Computed values

hybrid DFT (HSE06) run on diamond cubic silicon (Fd-3m, No. 227), complex of substitutional Au and the C interstitial (Au_{Si}–C_{i}), charge 0, spin 3/2, about Cs symmetry, nucleus: Si with 3 Si at 2.38 to 2.39 Å and 1 Au at 2.53 Å, 5.66 Å from the atom with the most spin (remark: a state with opposed spins is lower; the ground state is unsure) finished: net spin on the atom (in its Voronoi cell) = 0.084 electrons, net s spin on the atom (in its PAW sphere) = 0.005 electrons, net p spin on the atom (in its PAW sphere) = 0.023 electrons, net d spin on the atom (in its PAW sphere) = 0.005 electrons